TiGdO<sub>3</sub>Cl (No. 12) by r²SCAN shifted to the HSE06 gap → refractive index n (λ → ∞) 2.03, electronic part of the relative permittivity (ε<sub>el</sub>) 4.14, RI at 589 nm 2.08, long-wavelength refractive-index anisotropy 0.048, 589 nm birefringence 0.054, ν<sub>d</sub> 31
VPO<sub>4</sub> (vanadium(III) phosphate) (No. 186) by r²SCAN+U shifted to the HSE06 gap → refractive index n (λ → ∞) 1.50, electronic part of the relative permittivity (ε<sub>el</sub>) 2.26, RI at 589 nm 1.53, long-wavelength refractive-index anisotropy 0.002, 589 nm birefringence 0.004, ν<sub>d</sub> 26
K<sub>3</sub>NiH<sub>5</sub> (potassium nickel hydride) (No. 127) by r²SCAN shifted to the HSE06 gap → refractive index n (λ → ∞) 1.68, electronic part of the relative permittivity (ε<sub>el</sub>) 2.82, RI at 589 nm 1.72, long-wavelength refractive-index anisotropy 0.004, 589 nm birefringence 0.007, ν<sub>d</sub> 20
C<sub>14</sub>H<sub>10</sub>IN (No. 9) by r²SCAN+rVV10 shifted to the HSE06 gap → refractive index n (λ → ∞) 1.88, electronic part of the relative permittivity (ε<sub>el</sub>) 3.52, RI at 589 nm 1.94, long-wavelength refractive-index anisotropy 0.230, 589 nm birefringence 0.273, ν<sub>d</sub> 17
CsPaIrO<sub>6</sub> (cesium protactinium iridium oxide) (No. 74) by r²SCAN shifted to the HSE06 gap → refractive index n (λ → ∞) 2.62, electronic part of the relative permittivity (ε<sub>el</sub>) 6.86, RI at 589 nm 3.00, long-wavelength refractive-index anisotropy 0.549, 589 nm birefringence 1.023, photon energy at which the direct absorption coefficient reaches 1 μm⁻¹ 1.79 eV
SnFeSbO<sub>6</sub> (No. 102) by r²SCAN+U shifted to the HSE06 gap → refractive index n (λ → ∞) 2.03, electronic part of the relative permittivity (ε<sub>el</sub>) 4.12, RI at 589 nm 2.09, long-wavelength refractive-index anisotropy 0.098, 589 nm birefringence 0.100, ν<sub>d</sub> 24
NaOH·H<sub>2</sub>O (No. 61) by r²SCAN+rVV10 shifted to the HSE06 gap → refractive index n (λ → ∞) 1.47, electronic part of the relative permittivity (ε<sub>el</sub>) 2.16, RI at 589 nm 1.48, long-wavelength refractive-index anisotropy 0.037, 589 nm birefringence 0.040, ν<sub>d</sub> 65
Cd2CoBr6 (P-31m) by r²SCAN+U+rVV10 shifted to the HSE06 gap → refractive index n (λ → ∞) 1.99, electronic part of the relative permittivity (ε<sub>el</sub>) 3.97, RI at 589 nm 2.05, long-wavelength refractive-index anisotropy 0.048, 589 nm birefringence 0.053, ν<sub>d</sub> 25
6H-cadmium iodide (No. 164) by r²SCAN shifted to the HSE06 gap + SOC → refractive index n (λ → ∞) 2.23, electronic part of the relative permittivity (ε<sub>el</sub>) 4.98, RI at 589 nm 2.34, long-wavelength refractive-index anisotropy 0.034, 589 nm birefringence 0.038, ν<sub>d</sub> 15; vs experiment: CdI2 (phase not stated): refractive index = 2.7 (at 600 nm), electronic permittivity = 4.6 (in the basal plane, infrared reflectivity), size of the birefringence = 0.2 (single crystal, at 650 nm, approximate, uniaxial negative)
CsK<sub>2</sub>PbCl<sub>5</sub> (cesium potassium lead chloride) (No. 71) by r²SCAN shifted to the HSE06 gap + SOC → refractive index n (λ → ∞) 1.73, electronic part of the relative permittivity (ε<sub>el</sub>) 3.01, RI at 589 nm 1.80, long-wavelength refractive-index anisotropy 0.092, 589 nm birefringence 0.143, ν<sub>d</sub> 13
GaSe<sub>2</sub> (gallium selenide) (No. 2) by r²SCAN+rVV10 shifted to the HSE06 gap → refractive index n (λ → ∞) 2.61, electronic part of the relative permittivity (ε<sub>el</sub>) 6.83, RI at 589 nm 2.82, long-wavelength refractive-index anisotropy 0.305, 589 nm birefringence 0.396, photon energy at which the direct absorption coefficient reaches 1 μm⁻¹ 1.60 eV
BiSeBr (bismuth selenobromide) (No. 62) by r²SCAN+rVV10 shifted to the HSE06 gap → refractive index n (λ → ∞) 2.92, electronic part of the relative permittivity (ε<sub>el</sub>) 8.52, RI at 589 nm 3.29, long-wavelength refractive-index anisotropy 0.235, 589 nm birefringence 0.314, photon energy at which the direct absorption coefficient reaches 1 μm⁻¹ 2.40 eV
NbNa<sub>2</sub>PN<sub>4</sub> (No. 82) by r²SCAN shifted to the HSE06 gap → refractive index n (λ → ∞) 2.19, electronic part of the relative permittivity (ε<sub>el</sub>) 4.78, RI at 589 nm 2.27, long-wavelength refractive-index anisotropy 0.015, 589 nm birefringence 0.014, ν<sub>d</sub> 18
C<sub>17</sub>H<sub>12</sub>N<sub>2</sub>O (No. 2) by r²SCAN+rVV10 shifted to the HSE06 gap → refractive index n (λ → ∞) 1.92, electronic part of the relative permittivity (ε<sub>el</sub>) 3.68, RI at 589 nm 2.07, long-wavelength refractive-index anisotropy 0.582, 589 nm birefringence 0.839, photon energy at which the direct absorption coefficient reaches 1 μm⁻¹ 2.93 eV
Mg9Si5 (R-3c) by r²SCAN shifted to the HSE06 gap → refractive index n (λ → ∞) 4.83, electronic part of the relative permittivity (ε<sub>el</sub>) 23.4, RI at 589 nm 5.75, long-wavelength refractive-index anisotropy 0.010, 589 nm birefringence 1.111, photon energy at which the direct absorption coefficient reaches 1 μm⁻¹ 1.02 eV
monoclinic strontium aluminate by r²SCAN shifted to the HSE06 gap → refractive index n (λ → ∞) 1.63, electronic part of the relative permittivity (ε<sub>el</sub>) 2.65, RI at 589 nm 1.64, long-wavelength refractive-index anisotropy 0.010, 589 nm birefringence 0.009, ν<sub>d</sub> 61; vs experiment: refractive index = 1.663 (at 589 nm, greatest principal value)